With r2SCAN with spin–orbit coupling, we obtain for mobile electrons in Si3C (P-4m2, #115) (remark: The undoped crystal's own electrons and holes change the coefficient by 10 μV/K or more up to 10²⁰ per cm³ at 300 K, up to 10²⁰ at 600 K and up to 10²¹ at 900 K, and the second set's often at heavier doping and lower temperature too. Those values, of which some even have their sign reversed, hang on the overlap, and on giving electrons and holes the same relaxation time. r2SCAN can close a real gap. HSE06 gives these bands no gap) a 600 K Seebeck coefficient when doped to 1e+18 carriers per cubic centimeter of 34 μV K⁻¹, a 600 K Seebeck coefficient when doped to 1e+19 carriers per cubic centimeter of 33 μV K⁻¹, a 600 K Seebeck coefficient when doped to 1e+20 carriers per cubic centimeter of 21 μV K⁻¹ and a 600 K Seebeck coefficient when doped to 1e+21 carriers per cubic centimeter of -38 μV K⁻¹. With r²SCAN, we obtain for Ca2ZnP2 (Cmc21, #36) a root-mean-square displacement of Ca along one axis at 298 K of 0.099 Å, a root-mean-square displacement of Zn along one axis at 298 K of 0.101 Å and a root-mean-square displacement of P along one axis at 298 K of 0.088 Å. With GGA-PBEsol, we obtain for Ba4Nb14O23 (Cmmm, #65) a plasma frequency of 2.2 eV, a root mean square electron velocity on the Fermi surface of 0.37 ×10⁶ m/s, a sum of the spin-up and spin-down DOS at the Fermi energy of 0.17 per eV per atom, an electron–phonon coupling constant λ of 0.33, a transport e-ph coupling strength (λ_tr) of 0.33 and a phonon energy ħω where cumulative λ_tr(ω) reaches λ_tr/2 of 27 meV. Calculations on mobile electrons in Ca3(PO4)2 (R-3m, #166) with r2SCAN with spin–orbit coupling yield a 600 K Seebeck coefficient when doped to 1e+18 carriers per cubic centimeter of -716 μV K⁻¹, a 600 K Seebeck coefficient when doped to 1e+19 carriers per cubic centimeter of -518 μV K⁻¹, a 600 K Seebeck coefficient when doped to 1e+20 carriers per cubic centimeter of -321 μV K⁻¹ and a 600 K Seebeck coefficient when doped to 1e+21 carriers per cubic centimeter of -138 μV K⁻¹. Calculations on Bi14MoO24 (P1, #1) with r²SCAN yield a vibrational frequency with the highest IR intensity of 202 cm⁻¹, a band strength A of the most intense IR absorption of 2453 km/mol, a total integrated IR intensity of 35683 km/mol and a highest longitudinal-optic (LO) polar mode frequency of 899 cm⁻¹. With r2SCAN+rVV10 and r2SCAN, we obtain for SnSbBS4 (P21) a frequency of the most intense Raman mode of 157 cm⁻¹, a percentage share of the strongest Raman line in the spectrum's area of 18, a Raman efficiency dS/dΩ of the most intense line of 4100 ×10⁻⁹ per cm per sr, a summed Raman efficiency ΣS_i (all peaks) of 23000 ×10⁻⁹ per cm per sr and an average ion-clamped dielectric constant of 7.19. Calculations on hole transport in Sr3YRhO6 (R-3c, #167) with r2SCAN with spin–orbit coupling (remark: The holes are so heavy that they may hop rather than move in bands, which the calculation assumes) yield a 900 K Seebeck coefficient when doped to 1e+18 carriers per cubic centimeter of 843 μV K⁻¹, a 900 K Seebeck coefficient when doped to 1e+19 carriers per cubic centimeter of 644 μV K⁻¹, a 900 K Seebeck coefficient when doped to 1e+20 carriers per cubic centimeter of 446 μV K⁻¹ and a 900 K Seebeck coefficient when doped to 1e+21 carriers per cubic centimeter of 247 μV K⁻¹. Calculations on Th3Bi4 (I-43d) (at 300 K) with r2SCAN+rVV10 yield a heat-carrier mean free path (median) of 20 nm, a median v_g of heat-carrying phonons of 1.6 km s⁻¹ and a thermal-conductivity-weighted median phonon lifetime of 15 ps.